Computed values

When a surface Zn atom (bonded to 3 O, and to Cl of the adsorbate; 0.1 Å above the adsorbate-free surface's top heavy atom; one of 3 alike) beside reacted MoO2Cl2 (split into ClMoO2 (on O and Zn) and Cl (on Zn)) on unfunctionalized (10-10) face of ZnO in the wurtzite structure (at a coverage of 0.75/nm²) is calculated with HSE06 ΔSCF on r²SCAN+rVV10 geometries (remark: its lab check passed, but had no case like this; other products may be lower), the Zn 2p3/2 core-level shift with respect to the substrate line is 0.63 eV.